Computed values

r²SCAN run on an extra O atom in amorphous Ru46W28N26, in one cell, at the highest saddle of the easiest endless path, with nearby atoms W 1.95, Ru 1.98, Ru 2.00 Å away (remark: a learned potential made the glass) finished: QTAIM charge on O = -1.00 e, approximate partial molar volume of oxygen (per atom) = 10.9 Å³, maximum host-atom displacement d_max (found for nitrogen) = 0.35 Å